Computed values

| crystal | method | atomic volume [A^3/atom] |
|---|---|---|
| NaCl-type LaBi | r²SCAN+D4 | 36.6 |